DFT results

[r2SCAN+D3(BJ)] MgCdSc8Zr2 in I4/mmm, no. 139, (110)-plane biaxial strain: -0.8%: DOS near EF (about ±0.4 eV) = 1.286 states/eV per atom, strain energy per atom = 1.169 meV atom⁻¹, ⟨σ∥⟩ (tension positive) = -1.080 GPa
[OFR2] CrMo2Fe6Si3 in Immm, no. 71: DOS near EF (about ±0.4 eV) = 0.757 states/eV per atom, spin polarization around the Fermi energy = 76.73 %, largest local spin magnetic moment μ_spin = 1.693 μ_B
[MS-PBEl] ZrAuGaSn in P-1, no. 2: DOS near EF (about ±0.4 eV) = 0.426 states/eV per atom
[revTPSS] Ta2VN3 in Ima2, no. 46: DOS near EF (about ±0.4 eV) = 0.248 states/eV per atom
[PBEsol] BaCaSnBi in Pmmm, no. 47: DOS near EF (about ±0.4 eV) = 0.514 states/eV per atom, maximum zone-centre vibrational frequency of the computational cell = 147.6 cm-1
[LDA] Y3N2 in C2/m, no. 12: DOS near EF (about ±0.4 eV) = 0.450 states/eV per atom
[r2SCAN] Ca3In6BiSb2 in C2/m, no. 12: DOS near EF (about ±0.4 eV) = 0.382 states/eV per atom
[r2SCAN] Si3Sb4 in P6_3/m, no. 176 (remark: doubtful): DOS near EF (about ±0.4 eV) = 0.269 states/eV per atom